Calculated properties

Within r2SCAN, an In atom (bonded to 5 O; 2.94 Å from the defect) at interstitial H (charge -1; as H on metal; nearest metals In at 1.7 Å, Ga at 2.9 Å, In at 2.9 Å, Ga at 3.4 Å and Ga at 3.5 Å) in low-density amorphous InGaZnO$_4$ (5.53 g/cm³) (remark: not checked against measurements; a learned potential made the glass; usually not the lowest form at this charge; includes a lasting rearrangement of the glass; without the cell's charged background, about 0.2 eV higher per unit of positive charge; with the core hole its sign may differ) is found to have an initial-state chemical shift of the In 1s binding energy from its mean in the defect-free film of 0.51 eV and a defect-induced initial-state shift in the In 1s binding energy of the same atom of 0.09 eV.